First-principles data

Formula	System	Method	Remark	Result
non-crystalline InGaZnO₄ formed by cooling at 3 kelvin per picosecond	O atom (bonded to 2 In, 1 Ga and 1 Zn at 1.95 to 2.15 Å), defect-free, melt-quenched sample 4	HSE06 on r²SCAN geometries	such values missed their lab check; a learned potential made the glass	quadrupole coupling C_Q of ¹⁷O 2.17 MHz
hydroxylated α-cristobalite SiO₂(101) with 4.9 single silanols per nm²	etch step (*O)3SiF + HF(g) → (*O)2SiF2 + *OH (HF breaking the Si-O back bond), cell area 1.63 nm²	transition-state theory on ωB97M-V//r²SCAN+rVV10 with a CCSD(T) cluster correction	r2SCAN+rVV10 missed its lab check on barriers	log10 of the rate of crossing the barrier in s⁻¹ (from the gas at 1 Torr, per free site, 25 °C) -15.9; log10 of the rate of crossing the barrier in s⁻¹ (from the gas at 1 Torr, per free site, 250 °C) -8.0; log10 of the rate of crossing the barrier in s⁻¹ (from the gas at 1 Torr, per free site, 600 °C) -3.8; log10 of the rate constant of crossing the barrier in s⁻¹ (from the adsorbed state, 25 °C) -15.4; log10 of the rate constant of crossing the barrier in s⁻¹ (from the adsorbed state, 250 °C) -3.5; log10 of the rate constant of crossing the barrier in s⁻¹ (from the adsorbed state, 600 °C) 2.7